DFT results

amorphous oxide of Ga and Zn in the atomic ratio 1:1, O atom (bonded to 2 Ga and 1 Zn at 1.83 to 1.94 Å), undefected host, quenched structure no. 8 by LAK on r²SCAN geometries (remark: such values missed their lab check; a learned potential made the glass) → nuclear quadrupole coupling constant C_Q of ¹⁷O 4.94 MHz